Calculated properties

Task: estimate the LDA result for Ga3In2Bi5 (space group I-4m2).
Answer: volume 32.9 Å³ per atom

Task: estimate the PET-OMAD-S (machine-learned potential) result for In2B3P5 (space group Imm2, #44).
Answer: volume 15.8 Å³ per atom

Task: estimate the r²SCAN+SOC result for SnAu4La (space group P6/mmm, #191).
Answer: volume 22.2 Å³ per atom

Q: What does r²SCAN+rVV10+SOC give for pyrochlore Lu2Ti2O7 (space group Fd-3m) (-0.5% uniaxial strain along [001])?
A: The volume is 11.2 Å³ per atom.